Within r2SCAN, neutral V$_\text{O}$ in La1 Nb3 O12 Sr3 (space group #146) is found to have a change of the net moment by a vacancy of 0.00 μB. Within HSE06, O5 Sc2 Sr2 (space group #12) is found to have a calculated band gap of 4.94 eV. Within r2SCAN, Cd1 Na1 S3 Sb1 (space group #15) is found to have a magnetic moment of 0.00 μB per atom. Pd3 Te2 (space group #155) was studied in revTPSS, where its formation energy equals -0.33 eV per atom.